Computed values

monoclinic F9 Li1 Sn1 V2 in C2/c by PBE+U => largest local spin magnetic moment μ_spin 1.910 μ_B
hexagonal Ag3 Gd1 Si2 in P6/mmm by DFT (PBEsol) => largest local spin magnetic moment μ_spin 6.868 μ_B